Calculated properties

Formula  Theory  Remark  Result
MoC(10-10) [P-6m2]/LaYO3(100) [Pnma] interface  r2SCAN+rVV10  this method failed a lab check: work of separation  work per unit area to separate the interface into two free surfaces 1.83 J/m²
Pt(111)/TiO2(001) (brookite type) stack  r2SCAN+rVV10  this method failed a lab check: a work of adhesion's change between two substrates  reversible work per unit area to separate the interface into two free surfaces 1.17 J/m²; work of adhesion (lesser of the work of separation and twice the metal surface energy) 1.17 J/m²; Young's contact angle 116 degrees
ZnS(110) [F-43m]/AgAlS2(110) [I-42d] interface  r2SCAN+rVV10  -  reversible work per unit area to separate the interface into two free surfaces 0.52 J/m²; minimum distance across the interface 2.28 angstrom; interface dipole energy -0.64 eV
TiAl(101)/B-ended aluminium diboride-structured HfB2(0001) stack  r2SCAN+rVV10  -  reversible work per unit area to separate the interface into two free surfaces 5.30 J/m²; work of adhesion (lesser of the work of separation and twice the metal surface energy) 4.09 J/m²; Young's contact angle 0 degrees; interfacial spacing d 1.85 angstrom